double perovskite Ba2MgWO6 (Fm-3m) by RPBE => electronic dielectric constant 4.44
β-GaS by B3LYP (remark: it relaxed far from the starting structure) => electronic dielectric constant 3.81 [experiment: electronic permittivity 6.7 (hexagonal, in the basal plane)]
rutile ZnF2 by B3LYP => electronic dielectric constant 2.31
lithiophilite (LiMnPO4) by HSE06+D3 (remark: D3 may have made this false) => electronic dielectric constant 2.82